Simulation summary

crystal & space group & method & remark & formation energy [eV/atom] \\
\hline
SrHSCl & P6_3mc & r²SCAN & doubtful: it relaxed to a cell whose proportions differ from the given one's by over 8% & -1.70 \\
Lu3GaN & Pm-3m & rev-vdW-DF2 & - & -1.06 \\
In4P2AsSb & P3m1 & HSE06 & - & -0.27 \\
magnesium indium telluride & P-42m & GGA-PBEsol & - & -0.43 \\
MgAgAs & P4/nmm & r2SCAN+rVV10 & - & -0.35 \\
IrIn2 & I4/mcm & PET-OMat-S (machine-learned potential) & - & -0.16 \\
LaSrMg4 & F-43m & SCAN & - & -0.11 \\
Sc6In3PN2 & C2/m & r2SCAN+D3(BJ) & - & -1.27 \\
Ti3S3SeTe2 & P31m & r2SCAN+D3(BJ)-ATM & - & -1.30 \\
MgZn4Se5 & R3m & SCAN+rVV10 & doubtful: it includes the strain energy of another functional's geometry & -0.88 \\
Mg2LiInSe4 & Cm & r²SCAN & - & -1.24 \\
Cu2AgAl3O6 & C2/m & GGA-PBEsol & - & -2.11 \\